Calculated properties

scalar-relativistic LDA predicts that the chromium–tantalum neutral-atom pair in isolation (ΔE = E_pair − ΣE_atom, lowest electronic state identified) (remark: not checked against measurements; lacks spin-orbit coupling, which matters here) has an interaction energy (1.6 Å apart) of -1.781 eV, an interaction energy (1.8 Å apart) of -4.188 eV and an interaction energy (2 Å apart) of -4.066 eV.
GGA-PBEsol predicts that C at an interstitial site (C_i) in rhodium in Fm-3m (remark: not checked against measurements) has a formation energy relative to that of C's most stable site of 0.00 eV.
r2SCAN + defect scattering theory gives Si-site Co (CoSi) in titanium monosilicide in Pnma (remark: not checked against measurements; only the initial slope, as a whole at.% may add far less; it's magnetic in only some functionals) a residual resistivity in the dilute limit (averaged over directions) of 119 μΩ cm per at.%, a residual resistivity in the dilute limit (along a) of 125 μΩ cm per at.%, a residual resistivity in the dilute limit (along b) of 122 μΩ cm per at.% and a residual resistivity in the dilute limit (along c) of 109 μΩ cm per at.%.
r²SCAN predicts that Si(ads) on the FeB-type HfSi(110) surface (Hf/Si termination) (ideal, unreconstructed surface) (remark: not checked against measurements; another, rearranged cut of this plane is lower; this ideal face wouldn't be stable in equilibrium) has a Vineyard attempt frequency (along [001]) of 8.5 THz and a magnitude of the saddle's imaginary frequency (along [001]) of 2.7 THz.